First-principles data

Formula, Space group, System, Method, Remark, Result
hexagonal europium silver phosphide EuAgP, "P6_3/mmc, #194", "Bi_P, 1 of 8 replaced", DFT (PBEsol), -, lattice constant a 4.380 Å; lattice constant c 7.834 Å; mean distance from the doped site to its 3 nearest neighbours 2.727 Å; change in volume per atom 3.676 %
wurtzite-stannite HgCu2SiSe4, -, "Co_Cu, 1 of 8 replaced", DFT (PBEsol), -, computed gap between filled and empty levels 0.000 eV
tetragonal gallium telluride Ga2Te5, "I4/m, #87", "Sc_Ga, 1 of 8 replaced", SG4, doubtful: it includes the strain energy of another functional's geometry, substitution energy -1.4 eV
Zr2C, R-3m, -, DFT (r2SCAN), -, lattice constant a 3.339 Å; lattice constant c 16.16 Å; density 6.208 g/cm³; mean distance to the nearest neighbour 2.299 Å; shortest distance between two atoms 2.299 Å
Mg3NbFe8, Cm, "Cu substituting for Fe (site 3 of 4), 1 in 24", DFT (PBEsol), -, density of states within about 0.4 eV of the Fermi level 0.919 states/eV per atom; spin polarisation near the Fermi level -7.61 %; net spin moment of the cell 34.62 μB; largest spin moment on one atom 1.791 μB
cubic HfFe4Al intermetallic, "F-43m, #216", "neutral V_Hf, vs. pure elements, 24 atoms/cell", DFT (PBEsol), -, formation energy 4.6 eV
tetragonal titanium niobium germanide Ti4NbGe3 (101), "I4/mcm, #140", 9.0 Å slab, hybrid DFT (HSE06), doubtful: it includes the strain energy of another functional's geometry, surface energy 1.9 J/m²
trigonal Fr3HBr2, "P-3m1, #164", -, DFT (r2SCAN), -, computed band gap 3.0 eV